crystal; system; method; remark; ¹⁷O C_Q [MHz]; EFG tensor asymmetry
a-InGaZnO4 model prepared by cooling at 270 K/ps; "O atom (bonded to 1 Ga and 3 Zn; 3.99 Å from the defect) at an O vacancy holding one H (charge -1; as H on metal; the missing O was bonded to 1 In, 1 Ga and 2 Zn; nearest metals Ga at 1.9 Å, Zn at 2.1 Å, In at 2.3 Å, Ga at 2.4 Å and Zn at 2.5 Å)"; r2SCAN; "such values missed their lab check; a learned potential made the glass; metals trap two of the electrons, and in HSE06 such forms are almost never as stable as charge +1"; 3.00; 0.54